hydroxylated m-HfO2(-111) with 2.3 terminal and 2.3 bridging OH groups per nm², loss peak (mostly the O-H stretch of hydrogen-bonded OH bonded to two Hf) in the infrared difference spectrum (after less before, reacting groups only, field normal to the surface, 20 cm-1 line width) of the step O-H* + InMe3 → O-InMe2* + CH4, 1.3 nm² per periodic cell by r2SCAN+rVV10 (remark: not checked against measurements; noisy force constants; the product may have lower forms) => infrared intensity lost (per cell, as that of one line of the same height) 37 km/mol
SiO2(101) (α-cristobalite, 4.9 single silanols/nm²), loss peak (mostly the antisymmetric C-H stretch of CH3 bonded to O) in the infrared difference spectrum (after less before, reacting groups only, field normal to the surface, 20 cm-1 line width) of the step O-Hf(OMe)3* → O-HfH(OMe)2* + H2C=O (earlier: Hf(OMe)4 monomer binds at O-H and loses OMe as MeOH), 1.6 nm² per periodic cell by r2SCAN+rVV10 (remark: not checked against measurements; the product may have lower forms) => infrared intensity lost (per cell, as that of one line of the same height) 17 km/mol